Computed values

Crystal & Symmetry & Case & Method & Remark & Energy of substitution [eV] \\
\hline
VBa2N3 & Cmcm & substitutional P impurity at the N site (P(N)) (6-fold site), substitution level 1/18 & r²SCAN+rVV10 & - & 0.92 \\
Al8Cu4U & I4/mmm & substitutional Fe impurity at the Cu site (FeCu), substitution level 1/8 & DFT (PBEsol) & doubtful & -0.62 \\
Co4RuNb & F-43m & substitutional Ta impurity at the Nb site (TaNb), substitution level 1/4 & DFT (PBEsol) & - & -0.19 \\
TaLa2NaO6 & R3 & substitutional N impurity at the O site (NO) (site 1 of 2), substitution level 1/24 & HSE06 hybrid DFT & - & 5.55 \\
ordered In0.25Ga0.75Se0.75S0.25 & - & substitutional Si impurity at the Ga site (SiGa) (next to 1 In, 1 S and 2 Se) in a sheet, substitution level 1/12 & r²SCAN+rVV10 & doubtful: it includes the strain energy of another functional's geometry & 2.00 \\
BaYF5 & C2/c & La substituting for Y, 1 in 4 & HSE06 hybrid DFT & doubtful: it includes the strain energy of another functional's geometry & 0.23 \\
Ti2GaC MAX phase & P63/mmc & Ru substituting for Ti, 1 in 16 & r²SCAN+SOC & doubtful: it includes the strain energy of another functional's geometry & 1.63 \\
Rb2K2HgP2 & R-3m & S substituting for P, 1 in 8 & DFT (PBEsol) & - & -0.78 \\
Cu3Au-type SnPt3 & - & substitutional Ca impurity at the Sn site (CaSn), substitution level 1/8 & rev-vdW-DF2 & doubtful: it includes the strain energy of another functional's geometry & -1.06 \\
MgB7 & C2/m & Te substituting for Mg (12-fold site), 1 in 8 & r²SCAN+rVV10 & - & 8.77 \\
Co5Ir & P-62m & substitutional Zn impurity at the Co site (ZnCo) (next to 9 Co and 3 Ir), substitution level 1/30 & r²SCAN+rVV10 & doubtful: it includes the strain energy of another functional's geometry & 0.04 \\
Ta3Si & P1 & Nb substituting for Ta (4-fold site), 1 in 24 & HSE06 hybrid DFT & doubtful: it includes the strain energy of another functional's geometry & -0.05 \\
Zr2Mg & C2/m & substitutional Na impurity at the Zr site (NaZr), substitution level 1/24 & r2SCAN meta-GGA & - & 1.47 \\
ZnCu2Au & I4/mmm & substitutional Pd impurity at the Au site (PdAu), substitution level 1/8 & DFT (PBEsol) & - & -0.38 \\
cinnabar CdTe & P3121 & substitutional Se impurity at the Te site (SeTe), substitution level 1/12 & PET-OMAD-S (machine-learned potential) & - & -0.29 \\
Ga7P4Sb3 & Cm & substitutional Si impurity at the Sb site (SiSb) (site 1 of 3), substitution level 1/9 & r²SCAN+rVV10+SOC & doubtful: it includes the strain energy of another functional's geometry & 0.21 \\